{"formula": "heavily Zn-doped Si3Ge (P-4m2) with 6.25% substitution on the Ge sublattice (7.5×10²⁰ cm⁻³)", "case": "ordered alloy, periodic array of neutral dopants, at the undoped r2SCAN lattice, no spin-orbit coupling", "xc": "HSE06 on r²SCAN geometries", "remark": "this method missed its lab check", "hole optical mass from rigid-band filling of the pure host to the same carrier concentration [m_e]": 0.375, "unscreened plasmon energy of the undoped host at matched hole density in the rigid-band approximation (RBA) [eV]": 2.36}
{"formula": "heavily doped BP (F-43m) with 1.56% substitution of B by C ([C] = 6.7×10²⁰ cm⁻³)", "case": "periodic array of neutral dopants, at the undoped r2SCAN lattice, no spin-orbit coupling", "xc": "r2SCAN meta-GGA", "remark": "the same calculation in HSE06 missed its lab check", "rigid-band conductivity effective mass of the pure host at the same free-electron density [m_e]": 0.376, "unscreened plasmon energy of the undoped host at matched electron density in the rigid-band approximation (RBA) [eV]": 1.57}
{"formula": "α-Ga2O3 (R-3c) with Ta on 6.25% of the Ga sites (2.6×10²¹ cm⁻³)", "case": "periodic array of neutral dopants, at the undoped r2SCAN lattice, no spin-orbit coupling", "xc": "r2SCAN meta-GGA", "remark": "the same calculation in HSE06 missed its lab check; dopant states pin the Fermi level, so the carrier count is an estimate", "rigid-band conductivity effective mass of the pure host at the same free-electron density [m_e]": 0.391, "unscreened plasmon energy of the undoped host at matched electron density in the rigid-band approximation (RBA) [eV]": 1.68}
{"formula": "c-BN:Be (F-43m) with Be_B on 3.12% of B sites, 2.7×10²¹ cm⁻³", "case": "periodic array of neutral dopants, at the undoped r2SCAN lattice, no spin-orbit coupling", "xc": "TASK on r²SCAN geometries", "remark": "the same calculation in HSE06 missed its lab check", "hole optical mass from rigid-band filling of the pure host to the same carrier concentration [m_e]": 0.693, "unscreened plasmon energy of the undoped host at matched hole density in the rigid-band approximation (RBA) [eV]": 2.30}
{"formula": "anatase TiO2 (I41/amd) with a 1.56% Sb fraction on the Ti sublattice (4.6×10²⁰ cm⁻³)", "case": "periodic array of neutral dopants, at the undoped r2SCAN lattice, no spin-orbit coupling", "xc": "LAK on r²SCAN geometries", "remark": "the same calculation in HSE06 missed its lab check", "rigid-band conductivity effective mass of the pure host at the same free-electron density [m_e]": 0.801, "unscreened plasmon energy of the undoped host at matched electron density in the rigid-band approximation (RBA) [eV]": 0.887}
{"formula": "heavily doped SiGe (F-43m) with 1.56% substitution of Ge by Be ([Be] = 3.7×10²⁰ cm⁻³)", "case": "ordered alloy, periodic array of neutral dopants, at the undoped r2SCAN lattice, no spin-orbit coupling", "xc": "LAK on r²SCAN geometries", "remark": "the same calculation in HSE06 missed its lab check", "hole optical mass from rigid-band filling of the pure host to the same carrier concentration [m_e]": 0.334, "unscreened plasmon energy of the undoped host at matched hole density in the rigid-band approximation (RBA) [eV]": 1.74}
{"formula": "α-Ga2O3 (R-3c) with Si on 6.25% of the Ga sites (2.6×10²¹ cm⁻³)", "case": "periodic array of neutral dopants, at the undoped r2SCAN lattice, no spin-orbit coupling", "xc": "r2SCAN meta-GGA", "remark": "the same calculation in HSE06 missed its lab check", "rigid-band conductivity effective mass of the pure host at the same free-electron density [m_e]": 0.538, "unscreened plasmon energy of the undoped host at matched electron density in the rigid-band approximation (RBA) [eV]": 2.58}
{"formula": "heavily doped AlAs (F-43m) with 3.12% substitution of As by Si ([Si] = 6.8×10²⁰ cm⁻³)", "case": "periodic array of neutral dopants, at the undoped r2SCAN lattice, no spin-orbit coupling", "xc": "TASK on r²SCAN geometries", "remark": "the same calculation in HSE06 missed its lab check", "hole optical mass from rigid-band filling of the pure host to the same carrier concentration [m_e]": 0.554, "unscreened plasmon energy of the undoped host at matched hole density in the rigid-band approximation (RBA) [eV]": 1.30}